When the etch step (*O)SiF3 + HF(g) → *OH + SiF4(g) (HF breaking the last Si-O back bond; once the site has reacted with 2 HF) on a-SiO2 with F at an areal density of 4.1 × 10¹⁴ cm⁻² (Si site, reactant r(Si-F) = 1.56, 1.57, 1.57 Å and r(Si-O) = 1.60 Å, rupture of the 1.60 Å bond, A_cell = 1.45 nm²) is calculated with r2SCAN+rVV10 (remark: one patch of a glass that a learned potential made; one site of one small amorphous model; the surface is metastable, as it has a lower form), the ZPE correction to the activation energy from the adsorbed state is -0.06 eV, the transition-state ZPVE relative to that of the separated reactants is 0.01 eV, the zero-point energy correction to the adsorption energy prior to reaction is 0.07 eV and the zero-point correction ΔE_ZPE to the energy of reaction from isolated reactants to isolated products is 0.07 eV.

When the etch step I(g) → I (on its neighbour Si), with the surface's Si-Si (the named bond) parted, and Si-H formed (the first reaction of I• near the Si-Si dimer bond of (*Si)2(*SiH)SiI) on (2×1) Si(100) with H on every dimer atom, one each (surface area of 1.18 nm² per cell) is calculated with r2SCAN+rVV10 (remark: the etchant has already bound at the start; the saddle may be that of another motion), the ΔZPE from the path's initial state to the transition state is -0.01 eV.

When the reaction N-Ti(NEtMe)3* + NH3 → N-Ti(NH2)(NEtMe)2* + HNEtMe (co-reactant's ligand exchange; following N-H* + Ti(NEtMe)4 → N-Ti(NEtMe)3* + HNEtMe; the grafted Ti is bonded to one N of the surface) on TiN(111), with a full layer of NH in the places of the next N (A = 0.93 nm² per surface cell) is calculated with r2SCAN+rVV10, the zero-point energy correction to the activation energy from the adsorbed state is -0.04 eV, the change in the transition-state energy on including ZPE, versus separated reactants is 0.01 eV, the ZPE correction to the adsorption energy of the unreacted adsorbed state is 0.05 eV and the difference in zero-point energy between the separated products and the separated reactants (products minus reactants) is 0.08 eV.

When the etch step (*N)Si(OH)3 + H2O(g) + H2O(g) → *NH + H2O(g) + Si(OH)4(g) (H2O breaking the last Si-N back bond, with a second H2O as the proton's relay; once the site has reacted with 2 H2O; the site also has a dative bond to *NH2) on β-Si3N4(10-10) surface with 4.5 NH2 groups and 4.5 NH groups per nm² (simulation cell of 1.32 nm²) is calculated with r2SCAN+rVV10, the ZPE correction to the activation energy from the adsorbed state is -0.14 eV, the transition-state ZPVE relative to that of the separated reactants is 0.08 eV, the zero-point energy correction to the co-adsorption energy of the two reactant molecules is 0.22 eV and the zero-point correction ΔE_ZPE to the energy of reaction from isolated reactants to isolated products is -0.05 eV.

When the reaction O-H* + AlMe2(OiPr) → O-AlMe(OiPr)* + CH4 (first ligand exchange) on α-Al2O3(0001), chlorinated, 5.1 terminal Cl plus 5.1 bridging OH per nm² (A = 1.37 nm² per surface cell) is calculated with r2SCAN+rVV10, the zero-point energy correction to the activation energy from the adsorbed state is -0.08 eV, the change in the transition-state energy on including ZPE, versus separated reactants is -0.05 eV, the ZPE correction to the adsorption energy of the unreacted adsorbed state is 0.03 eV and the difference in zero-point energy between the separated products and the separated reactants (products minus reactants) is 0.00 eV.

When the ligand transfer F* + Sn(acac)2 → acac* + SnF(acac), which hands acac to a top In atom (originally bonded to 3 O and 3 F) on fluorinated bixbyite In2O3(111) with 3.4 F/nm² (surface area of 1.78 nm² per cell) is calculated with r2SCAN+rVV10 (remark: the reagent may bind far more strongly at the surface's O), the zero-point correction to the activation barrier from the adsorbed state is -0.02 eV and the ZPE correction to the adsorption energy before reaction is 0.01 eV.